Simulation summary

Calculations on Cu2Sr4O7 in P2_1/c with derived from AMSET without the carriers' screening of phonons (r2SCAN's bands fitted to HSE06's, with spin-orbit coupling), and from the phonons' Boltzmann equation (r2SCAN+U) yield a figure of merit zT at 900 K and optimal electron doping, with κl scaled from its 300 K value of 0.040.
Calculations on ZnCdCu4O8 in P2/c with derived from AMSET without the carriers' screening of phonons (r2SCAN's bands fitted to HSE06's, with spin-orbit coupling), and from the phonons' Boltzmann equation (r2SCAN) yield a figure of merit zT at 900 K and optimal electron doping, with κl scaled from its 300 K value of 0.43.
With derived from AMSET without the carriers' screening of phonons (r2SCAN's bands fitted to HSE06's, with spin-orbit coupling), and from the phonons' Boltzmann equation (r2SCAN), we obtain for Ga12HgRb4Sb6P4 in I-43m (temperature: 900, bands: hse06, carriers: electrons, doping: 19) a figure of merit zT at 900 K and optimal electron doping, with κl scaled from its 300 K value of 2.18.
With derived from AMSET without the carriers' screening of phonons (r2SCAN's bands fitted to HSE06's, with spin-orbit coupling), and from the phonons' Boltzmann equation (r2SCAN), we obtain for AlAg2BO4 in I-4 a figure of merit zT at 900 K and optimal electron doping, with κl scaled from its 300 K value of 0.23.
Calculations on LaLi6Sb3 in R-3m (temperature: 300) with derived from AMSET without the carriers' screening of phonons (r2SCAN's bands fitted to HSE06's, with spin-orbit coupling), and from the phonons' Boltzmann equation (r2SCAN) yield a figure of merit zT at 900 K and optimal electron doping, with κl scaled from its 300 K value of 1.22.
With derived from AMSET without the carriers' screening of phonons (r2SCAN's bands fitted to HSE06's, with spin-orbit coupling), and from the phonons' Boltzmann equation (r2SCAN), we obtain for Mo2CaO4 in P-1 (temperature: 300) a figure of merit zT at 900 K and optimal electron doping, with κl scaled from its 300 K value of 0.15.
Calculations on SnGeSeS in Pmc2_1 (temperature: 300) with derived from AMSET without the carriers' screening of phonons (r2SCAN's bands fitted to HSE06's, with spin-orbit coupling), and from the phonons' Boltzmann equation (r2SCAN+rVV10) yield a figure of merit zT at 900 K and optimal electron doping, with κl scaled from its 300 K value of 1.42.
Calculations on Sn2CsGeSb3 in Pnma (temperature: 300) with derived from AMSET without the carriers' screening of phonons (r2SCAN's bands fitted to HSE06's, with spin-orbit coupling), and from the phonons' Boltzmann equation (r2SCAN) yield a figure of merit zT at 900 K and optimal electron doping, with κl scaled from its 300 K value of 2.25.
Calculations on ScSiTe3 in R-3 (temperature: 300) with derived from AMSET without the carriers' screening of phonons (r2SCAN's bands fitted to HSE06's, with spin-orbit coupling), and from the phonons' Boltzmann equation (r2SCAN+rVV10) yield a figure of merit zT at 900 K and optimal electron doping, with κl scaled from its 300 K value of 0.99.
Calculations on MgTe in R-3m (temperature: 300) with derived from AMSET without the carriers' screening of phonons (r2SCAN's bands fitted to HSE06's, with spin-orbit coupling), and from the phonons' Boltzmann equation (r2SCAN+rVV10) yield a figure of merit zT at 900 K and optimal electron doping, with κl scaled from its 300 K value of 0.92.
With derived from AMSET without the carriers' screening of phonons (r2SCAN's bands fitted to HSE06's, with spin-orbit coupling), and from the phonons' Boltzmann equation (r2SCAN+U), we obtain for CuCsO in Cmcm (temperature: 900, bands: hse06, carriers: electrons, doping: 19) a figure of merit zT at 900 K and optimal electron doping, with κl scaled from its 300 K value of 0.62.
Calculations on Ag2MgSnTe4 in I-4 (temperature: 300) with derived from AMSET without the carriers' screening of phonons (r2SCAN's bands fitted to HSE06's, with spin-orbit coupling), and from the phonons' Boltzmann equation (r2SCAN+rVV10) yield a figure of merit zT at 900 K and optimal electron doping, with κl scaled from its 300 K value of 1.86.
Calculations on Mg3AsP in P3m1 (temperature: 900, bands: hse06, carriers: electrons, doping: 19) with derived from AMSET without the carriers' screening of phonons (r2SCAN's bands fitted to HSE06's, with spin-orbit coupling), and from the phonons' Boltzmann equation (r2SCAN+rVV10) yield a figure of merit zT at 900 K and optimal electron doping, with κl scaled from its 300 K value of 1.66.
Calculations on BaCu2O4 in Cmmm (temperature: 300) with derived from AMSET without the carriers' screening of phonons (r2SCAN's bands fitted to HSE06's, with spin-orbit coupling), and from the phonons' Boltzmann equation (r2SCAN) yield a figure of merit zT at 900 K and optimal electron doping, with κl scaled from its 300 K value of 0.11.